Computed values

We ran DFT (r2SCAN) on interstitial O at the (10 -6 -4 1)/(8 -6 -2 -9) asymmetric grain boundary (70°) of hcp Ru (site ranked 2 of 137 from the most stable by a learned potential, 0.99 solute atoms per nm²) (remark: not checked against measurements) and found that its E_seg relative to the most stable site in bulk Ru (negative if bound) is -2.48 eV.